crystal  system  theory  remark  result
Si4O5N2 (amorphous)  reaction Si-O + HBr → Si-Br + H-O of one molecule with one Si-O bond, at one 1.62 Å bond picked for a low transition state, with the attacked Si bonded to 2 O and 2 N, and the leaving O to 2 Si at an angle of 132° to the bond  r2SCAN+rVV10  a learned potential made the glass  zero-point correction to the energy of the molecule beside the bond before it reacts (relative to the free gas and the empty glass) 0.04 eV
silicon-rich hydrogenated amorphous silicon nitride (SiN:H) with 13% H (modelled as Si52N56H16)  reaction Si-N + HCl → Si-Cl + H-N of one molecule with one Si-N bond, at one 1.71 Å bond picked as typical, with the attacked Si bonded to 4 N, and the leaving N to 3 Si at angles of 105° and 117° to the bond  r2SCAN+rVV10  the glass is a bond-switching model  zero-point correction to the energy of the molecule beside the bond before it reacts (relative to the free gas and the empty glass) 0.06 eV
OSG network (SiCOH) of composition Si22C22O33H66 with as many CH3 groups as silicon atoms  reaction Si-O + CH3OH → Si-OCH3 + H-O of one molecule with one Si-O bond, at one 1.64 Å bond picked for a low transition state, with the attacked Si bonded to 3 O and 1 C, and the leaving O to 2 Si at an angle of 127° to the bond  r2SCAN+rVV10  the glass is a bond-switching model  zero-point correction to the energy of the molecule beside the bond before it reacts (relative to the free gas and the empty glass) 0.04 eV; zero-point correction to the transition-state energy (relative to the free gas and the empty glass) -0.02 eV; zero-point correction to the reaction energy (from the free gas and the empty glass) 0.05 eV
BPSG with an atomic ratio B:P:Si = 3:2:14 (modeled as Si28B6P4O75)  reaction P-O + CH3OH → P-OCH3 + H-O of one molecule with one P-O bond, at one 1.56 Å bond picked for a low transition state, with the attacked P bonded to 4 O, and the leaving O to 1 P and 1 Si at an angle of 147° to the bond  r2SCAN+rVV10  the glass is a bond-switching model  zero-point correction to the energy of the molecule beside the bond before it reacts (relative to the free gas and the empty glass) 0.05 eV; zero-point correction to the reaction energy (from the free gas and the empty glass) 0.06 eV